First-principles data

Compound	Symmetry	Theory	Remark	Result
rock-salt ScN	-	rVV10	-	Hill shear modulus 155.0 GPa; Hill Young's modulus E_H 368.9 GPa; second-order elastic constant C11 386.6 GPa; second-order elastic constant C12 104.2 GPa; second-order elastic constant C44 165.0 GPa; isotropic Poisson ratio (VRH) 0.190
Pd3 Ru1	Pm-3m	GGA-PBE	-	Hill shear modulus 84.63 GPa; Hill Young's modulus E_H 222.6 GPa; second-order elastic constant C11 271.7 GPa; second-order elastic constant C12 165.7 GPa; second-order elastic constant C44 115.8 GPa; isotropic Poisson ratio (VRH) 0.315
Cd2ZnS3	I-4m2	GGA-PBE	-	Hill shear modulus 20.98 GPa; Hill Young's modulus E_H 56.20 GPa; second-order elastic constant C11 91.97 GPa; second-order elastic constant C12 31.16 GPa; second-order elastic constant C13 50.37 GPa
Ta1 W7	Cmmm	MACE-MPA-0 (machine-learned potential)	-	Hill shear modulus 136.5 GPa; Hill Young's modulus E_H 362.7 GPa; isotropic Poisson ratio (VRH) 0.328; speed of sound (longitudinal, polycrystalline) 5.344 km s⁻¹; transverse elastic wave velocity in the polycrystal 2.702 km s⁻¹; elastic Debye temperature θ_D 355.7 K
Cd2 Hg2 S3 Se1	P3m1	Stillinger-Weber (force field)	-	Hill shear modulus 29.86 GPa; Hill Young's modulus E_H 77.29 GPa; second-order elastic constant C11 104.8 GPa; second-order elastic constant C12 43.47 GPa; second-order elastic constant C13 39.32 GPa; second-order elastic constant C33 109.2 GPa
BaSrMn2O6	Fm-3m	MACE-MPA-0 (machine-learned potential)	not the ground state	Hill shear modulus 79.78 GPa; Hill Young's modulus E_H 190.3 GPa; second-order elastic constant C11 198.2 GPa; second-order elastic constant C12 55.85 GPa; second-order elastic constant C44 86.08 GPa; isotropic Poisson ratio (VRH) 0.193
C1 Ge3	P3m1	GFN1-xTB (tight binding)	-	Hill shear modulus 36.38 GPa; Hill Young's modulus E_H 96.75 GPa; second-order elastic constant C11 136.0 GPa; second-order elastic constant C12 76.87 GPa; second-order elastic constant C13 58.61 GPa; second-order elastic constant C33 195.9 GPa
Ba3 Hf2 O9 Zr1	P4/mmm	r2SCAN meta-GGA	-	Hill shear modulus 106.3 GPa; Hill Young's modulus E_H 263.6 GPa; second-order elastic constant C11 333.2 GPa; second-order elastic constant C12 86.20 GPa; second-order elastic constant C13 86.18 GPa